Calculated properties

At the PW6B95-D3(BJ)//ωB97X-D3(BJ) level, the gas-phase reaction MoO2Br2 + Si(OSiH3)3 → MoO2Br + SiBr(OSiH3)3 (second reactant: a molecular model of an E′ centre, which is a threefold Si with an unpaired electron; surface modeled: silica) (remark: not checked against measurements; the pair has a much lower bound form, so the molecule may stay on the site instead) shows a molar reaction enthalpy Δ_rH at T = 298 K of -73.6 kJ/mol.
According to CCSD(T)//PBE0-D3(BJ), the gas-phase reaction WO2Cl2 + SiH4 → WO2HCl + SiH3Cl (remark: not checked against measurements) has a ΔH(298 K) of reaction of 43.1 kJ/mol.
At the ωB97M-V//ωB97X-D3(BJ) level, the gas-phase ligand exchange Cu(iPr-amd) + Al(CH3)3 → Cu(CH3) + Al(iPr-amd)(CH3)2 (iPr-amd: N,N'-diisopropylacetamidinate) (remark: not checked against measurements) shows a molar reaction enthalpy Δ_rH at T = 298 K of -123.4 kJ/mol, a Gibbs free energy of the products relative to the reactants at 100 °C and 1 bar of -113.3 kJ/mol, a Gibbs free energy of the products relative to the reactants at 200 °C and 1 bar of -110.9 kJ/mol, a Gibbs free energy of the products relative to the reactants at 300 °C and 1 bar of -108.6 kJ/mol and a Gibbs free energy of the products relative to the reactants at 400 °C and 1 bar of -106.3 kJ/mol.
At the PW6B95-D3(BJ)//ωB97X-D3(BJ) level, the gas-phase oxidative addition MoCp2 + SiH4 → MoH(SiH3)Cp2 (remark: the same calculation in ωB97M-V missed its lab check on transition metals' reaction enthalpies) shows a molar reaction enthalpy Δ_rH at T = 298 K of -146.1 kJ/mol.